Computed values

reactant complex (RC) for the ligand-exchange reaction Al(CH3)2Cl + SiH2Cl2 → AlH(CH3)Cl + SiHCl2CH3 in the gas phase, spin multiplicity 1; PW6B95-D3(BJ)//ωB97X-D3(BJ) (remark: not checked against measurements); enthalpy at 298 K relative to the separated reactants: -33.8 kJ/mol